DFT results

## Zr₂TiPd₂Si₃ (Cmc2₁)
vdW-DF-C09 results
D(E) averaged from about 0.4 eV below to about 0.4 eV above EF: 0.506 states/eV per atom

## Ce2Ru2Al2C (C2/m), -1.5% uniaxial strain along [100], other dimensions held
r²SCAN results
remark: doubtful: the cells may be in different spin or electronic states, so their differences needn't come from the stated change
D(E) averaged from about 0.2 eV below to about 0.2 eV above EF: 1.106 states/eV per atom
spin polarisation of the electronic states near the Fermi level: 50.86 %
maximum site-projected spin moment: 0.694 Bohr magnetons